Calculated properties

formula  symmetry  case  functional  remark  result
Ta(110) (clean surface)  -  surface Ta atom (bonded to 10 Ta, and to 2 C of the adsorbate; 0.1 Å above the adsorbate-free surface's top heavy atom) beside intact adsorbed HfCp(NMe2)3, adsorbed at an areal density of 0.81/nm²  RPBE ΔSCF on r2SCAN+rVV10 geometries  its lab check passed, but had no case like this; partly dissociated, with a bond stretched by over 18%  core-level Ta 4f7/2 binding energy (from the Fermi level, calibrated to one measured line) 22.19 eV; core-level Ta 4f7/2 binding-energy shift (relative to the substrate's own line) 0.62 eV
α-quartz SiO2(10-10) with 7.6 vicinal silanols per nm², after adsorbing 3.1 HCl per nm²  -  reaction HCl(g) → HCl(surface, split or whole), surface unit cell of 1.31 nm²  (RPA+rSE)@PBEsol//r2SCAN+rVV10  not checked against measurements  mean reaction energy (from zero up to this coverage) -0.36 eV
bare NbN(100) following hydrogen adsorption, 5.2 × 10¹⁴ cm⁻² H added  -  surface unit cell of 0.78 nm²  r2SCAN+rVV10  a rebuilt layer, which a real surface needn't reach; from a provisional projection  mean H-N ICOHP (added H bonded to 1 N) -9.01 eV; mean H-N bond order ICOBI (added H bonded to 1 N) 0.86
NbF5/NbSi2(10-12) (Si termination, N(CH3)2 precoverage 3.3 nm⁻²)  -  1.53 nm² surface supercell  rev-vdW-DF2  this method missed its lab check on clean surfaces; the surface itself rearranges; an adsorbed state may be short-lived; a ligand has nearly left the adsorbed molecule; the search may have missed a lower arrangement of the layer  change in adsorption energy from the clean surface (positive if weaker) -0.18 eV
gallium arsenide  F-43m  substitutional Si on the As site at the Ga-core undissociated 60° dislocation, Burgers vector 1/2⟨110⟩, line along ⟨110⟩, glide plane (111), core structure: glide set, with a 5/7 ring and a single period, one defect per 16.0 Å of line  r2SCAN meta-GGA  -  distance from Si to its nearest atom (in the bulk, charge -1) 2.37 Å; Löwdin charge of Si (in the bulk, charge -1) -0.07 e
monoclinic gallium oxide  -  substitutional Sr impurity at the Ga site, Ga site type: 6 × O at mean 2.00 Å, spin polarization 1 μB at q = 0 and 0 μB at q = -1  r2SCAN meta-GGA  the same atoms are lower as another defect  mass-weighted displacement ΔQ between the charge states (0/-1) 2.29 amu^½ Å; largest displacement of an atom between the charge states (0/-1) 0.17 Å
fluorinated m-HfO2(001) with 7.6 bridging F/nm²  -  surface Hf atom (bonded to 4 O and 2 F, and to C of the adsorbate; 1.1 Å below the adsorbate-free surface's top heavy atom) beside intact adsorbed SiMe3(NHSiMe3), adsorbed at an areal density of 0.95/nm²  HSE06 ΔSCF on r2SCAN+rVV10 geometries  its lab check passed, but had no case like this; one of several forms of this termination; the surface is metastable, as it has a lower form; less sure, as electrons probably drifted into a level that the hole pulls down; less sure for a transition metal in a compound  core-level Hf 4f7/2 binding-energy shift (relative to the substrate's own line) 0.16 eV
NH2* → NH* + H* on Ir(100)  -  -  rev-vdW-DF2  -  N-H distance in the transition state (breaking bond) 1.49 Å; magnitude of the transition state's imaginary frequency (rigid slab) 1363 cm-1; net Bader charge on the adsorbate in the transition state -0.42 e; zero-point correction to the forward barrier -0.26 eV
bare In0.5Ga0.5As(110) surface  -  S atom (bonded to H and C, and to Ga of the surface) of intact adsorbed EtSH, adsorbed at an areal density of 0.69/nm²  r2SCAN ΔSCF on r2SCAN+rVV10 geometries  not checked against measurements; the alloy is an ordered stand-in  core-level S 2p3/2 binding-energy shift (relative to S bonded to H and C in gaseous EtSH) -0.70 eV; initial-state part of the S 2p3/2 shift (relative to S bonded to H and C in gaseous EtSH) 1.82 eV; final-state (screening) part of the S 2p3/2 shift (relative to S bonded to H and C in gaseous EtSH) -2.52 eV
amorphous Ga-Zn-O with Ga:Zn = 5:1  -  O atom (bonded to 2 Ga and 1 Zn; 2.27 Å from the defect) at interstitial H (charge -1; as a hydroxyl; nearest metals Ga at 2.4 Å, Ga at 2.6 Å, Zn at 2.7 Å, Ga at 3.0 Å and Ga at 3.2 Å)  r2SCAN meta-GGA  not checked against measurements; a learned potential made the glass; metals trap two of the electrons; includes a lasting rearrangement of the glass; without the cell's charged background, about 0.2 eV higher per unit of positive charge; with the core hole its sign may differ  initial-state O 1s binding-energy shift (relative to its element's mean in the defect-free film) -0.74 eV; initial-state O 1s binding-energy shift (relative to the same atom without the defect) -0.36 eV
the reaction Mo(PhEt)2(g) + 32 H2O(g) → Mo(s) + 16 CO2(g) + 42 H2(g)  -  PhEt: ethylbenzene  ωB97M-V with measured sublimation enthalpies  this method missed its lab check  reaction enthalpy at 298 K 13.41 eV
Si(111), with one Cl on each top Si atom  -  one impact of a neutral 25 eV Ar atom, incident along the normal, aimed at a point 0.1 Å from the highest Si atom, on a line that passes 0.10 Å from Cl 2.1 Å above the top and 0.10 Å from Si at the top, slab at 0 K  PBEsol on r2SCAN geometries  not checked against measurements; one trajectory, not a mean  lasting energy change (of the relaxed slab and whatever left it, at rest, over the untouched slab and the free projectile) 5.89 eV
Ru(0001), with a quarter layer of O in hcp hollows (2×2)  -  C atom (bonded to 3 H and C; one of 6 alike) of intact adsorbed 2,2,6,6-tetramethyl-3,5-heptanedione (enol), coverage 0.57 per nm²  RPBE ΔSCF on r2SCAN+rVV10 geometries  not checked against measurements  core-level C 1s binding-energy shift (relative to C bonded to 3 H and C in gaseous Hthd, a mean over 6 such atoms, after adding the adsorbate-free surface's work function) -0.41 eV
h-BN  P63/mmc  Mg on B's site, at the measured lattice, charge +1, spin 1, about C3v symmetry  PBEsol on HSE06 geometries  such values missed their lab check; not corrected for spin contamination  zero-field splitting D (spin-spin part only) 2005 MHz; size of the zero-field splitting E (spin-spin part only) 0.00 MHz
amorphous In-Ga-O with In:Ga = 1:2  -  O atom (neighbours Ga at 1.85 Å (which has 4 O), Ga at 1.92 Å (4 O), Ga at 1.94 Å (5 O)), non-defective cell, melt-quench realization 6, spectrum broadened by 1 eV, photon energies calibrated using the experimental ZnO peak  r2SCAN with a full core hole  such values missed their lab check; a learned potential made the glass  onset of the O K-edge absorption (where the cross-section reaches 0.25 Mb) 532.72 eV; centroid of the O K-edge absorption (over 528 to 548 eV) 538.99 eV; peak energy of the O K-edge absorption (1st of 4 peaks) 534.2 eV; peak energy of the O K-edge absorption (2nd of 4 peaks) 537.9 eV; peak energy of the O K-edge absorption (3rd of 4 peaks) 541.9 eV; peak energy of the O K-edge absorption (4th of 4 peaks) 543.9 eV
m-zirconia  -  complex formed by a substitutional Ta impurity at the Zr site and a substitutional La impurity at the Zr site, charge +1, spin 1/2, about C1 symmetry, nucleus: O with 3 Zr at 2.06 to 2.16 Å, 2.79 Å from the atom with the most spin  r2SCAN on HSE06 geometries  a lower, rearranged state exists  net spin on the atom (in its Voronoi cell) 0.027 electrons
tetragonal (P42/nmc) HfO2 with Al on 6.25% of the cation sites and Mo on 3.12% of the cation sites  -  stress-free, one quasi-random Hf29Al2MoO64 cell  r2SCAN meta-GGA  not checked against measurements; the tetragonal cell is distorted, and is tetragonal only on average  mean optical permittivity 4.64
bare (1-102) surface of α-Al2O3  -  ordered monolayer of the sulfonic acid C6H6O3S (R-SO3H → RSO3* + H*, R = phenyl, H* on a surface anion), 4.11 molecules/nm², 2 per cell  rev-vdW-DF2  this kind of calculation missed its lab check; such changes were mostly too negative  change in work function on coating (the step in the vacuum level, with no band bending) -1.90 eV
the aqueous half-reaction [Cu(C2H4NO2)(H2O)3]⁺ + e⁻ ⇌ [Cu(C2H4NO2)(H2O)] + 2 H2O  -  ligand, in any protonation state: acetohydroxamate  LC-ωPBE-D3(BJ)/SMD//B3LYP-D4 with no outer waters and a literature proton hydration energy  the same calculation in ωB97M-V/SMD missed its lab check; the method's mean absolute error on like measurements is 0.44 V  standard reduction potential vs SHE 0.22 V
nickel monoaluminide  Pm-3m  hafnium atoms randomly occupying aluminum lattice sites, 6% of Al sites, equivalent to 2.8 per 100 total lattice sites  DFT (PBEsol)  -  root-mean-square displacement of the atoms from their lattice sites 0.05 Å; largest principal strain against the perfect crystal at equal volume (in any cell, uncertain by up to 2 points) 0.6 %
16-formula-unit rock-salt MgO supercell with 4 Y_Mg and 2 V_Mg  -  most favorable arrangement found, cell and ions relaxed, space group C2, pseudo-cubic axes with a ≤ b ≤ c, monodomain fixed-strain response at 0 K  r2SCAN+rVV10 with PBEsol's Born charges and ε∞  this method missed its lab check; r2SCAN+rVV10 misses the rise in permittivity seen in real (Be,Mg)O films  mean static permittivity 24.1; static permittivity along a 11.1; static permittivity along b 30.6; static permittivity along c 30.6
Sb monomer at an A step (square microfacet) on Pd(111)  -  -  DFT (PBEsol)  -  energy at the step's foot relative to the terrace -1.003 eV
TiN(111), with a full layer of NH in the places of the next N  -  F atom (in F5W; bonded to W; accepting 2 H bonds from N; one of 4 alike) of the adsorbed product of the step N-H* + WF6 → N-WF5* + HF, coverage 1.08 per nm²  PBEsol ΔSCF on r2SCAN+rVV10 geometries  its lab check passed, but had no case like this; an idealized termination; the product may have lower forms  core-level F 1s binding energy (from the Fermi level, calibrated to one measured line) 684.98 eV
(10-10) face of GaN whose topmost Ga atoms each carry one NH2 and whose topmost N atoms each carry one H  -  band of the symmetric N-H stretch of weakly hydrogen-bonded NH2 bonded to Ga (one mode per cell) at the reacting site after the step N-H* + HfCl4 → N-HfCl3* + HCl, 1.0 nm² supercell  rev-vdW-DF2  not checked against measurements; the product may have lower forms  infrared intensity (per cell, field normal to the surface) 7.3 km/mol
reaction HfH(cyclo[CCHCHCHCH])Cp(NH)* → HfH(cyclo[CCHCHCHCH])(Cp)* + NH* on Hf/N-terminated HfN(100)  -  -  rev-vdW-DF2  -  Hf-N distance in the transition state (breaking bond) 2.95 Å; magnitude of the transition state's imaginary frequency (rigid slab) 102 cm-1; net Bader charge on the adsorbate in the transition state -1.73 e; zero-point correction to the forward barrier -0.05 eV
Ta-doped In2O3 (Ia-3, 4.8×10²⁰ cm⁻³, 1.56% of In sites substituted)  -  periodic array of neutral dopants, site beside 6 O, at the undoped r2SCAN lattice, a competing form, moved to the site beside 6 O, site symmetry -3  r2SCAN meta-GGA  not checked against measurements  energy relative to the preferred form with site symmetry 2 0.24 eV; mean nearest-neighbor distance of Ta 2.009 Å; displacement of Ta from the lattice site 0.00 Å
bare θ-TaN(0001), ending in Ta  -  C atom (in C4H12NSi; bonded to 3 H and Si) of reacted SiMe2(NMe2)2 (split into C4H12NSi (on Ta) and C2H6N (on Ta)), adsorbed at an areal density of 1.12/nm²  PBEsol ΔSCF on r2SCAN+rVV10 geometries  not checked against measurements; the surface is metastable, as it has a lower form; other products may be lower; the hole is probably overscreened in this small cell  core-level C 1s binding-energy shift (relative to C bonded to 3 H and Si in gaseous SiMe2(NMe2)2, after adding the adsorbate-free surface's work function) 0.00 eV
CH2N* → HCN* + H* on the Sc/Si-terminated ScSi(010) surface (lattice constants c < a < b)  -  -  optB88-vdW//rev-vdW-DF2  the same calculation in rev-vdW-DF2 missed its lab check  activation barrier from the adsorbed reactant 0.78 eV
the aqueous cleavage of the Si-O bond of Si(OH)2F-OSi(OH)3 (a cluster model of SiO2) by H3PO4 with H3O⁺  -  3 further explicit waters, etchant at 1 mol/L, its parts already together, associative path  PBE0-D3(BJ)/SMD//B3LYP-D4  this method missed its lab check  log10 of the Eyring rate per bond in s⁻¹ (25 °C, 1 mol/L of preassociated etchant) 2.4
single Pb atom on free-standing ML 1H-MoS2 with a pair of nearest-neighbour vacant S columns  -  at its adsorption site  r2SCAN+rVV10  this method missed its lab check  distance from the sheet's mid-plane 2.48 Å
wurtzite Al0.67Sc0.33N with 16.7% Y on the cation sublattice  -  (0001) film, in-plane biaxial strain -1%, a single quasi-random Al24Sc16Y8N48 configuration, best (lowest) unconstrained path found for reversing P in 48 f.u.  r2SCAN meta-GGA  not checked against measurements  switching barrier 49.6 meV per formula unit
aluminum  Fm-3m  cleavage along a (111) plane doped with As at Al sites, As in the uncleaved crystal, As areal density 3.63 nm⁻², i.e. 1 per 4 primitive 2D cells, uncharged cell, interlayer spacing 2.30 Å at the cut  r2SCAN meta-GGA  estimated from the stress that remains  expansion normal to the sheet 0.11 Å